Ta(NtBu)(NEt2)3 adsorbed on bare Ir(111), associative (non-dissociative) adsorption at 0.63 nm⁻² by r2SCAN+rVV10 → shortest Ta_ads–Ir_surf bond distance 2.54 angstrom, shortest N_ads–Ir_surf bond distance 2.17 angstrom, maximum change in Ta–N bond length upon adsorption 0.326 angstrom, maximum change in C–N bond length upon adsorption 0.067 angstrom, maximum change in C–H bond length upon adsorption 0.018 angstrom